Simulation summary

With ωB97X-D3(BJ), we obtain for gaseous HCOCl⁻ (doublet, in loosely held pieces, anion of: formyl chloride) a zero-point energy E_ZP of 0.390 eV. Calculations on gaseous SnMe2(OH)⁺ (singlet, cation of: hydroxodimethyltin) with ωB97X-D3(BJ) yield a zero-point energy E_ZP of 2.354 eV.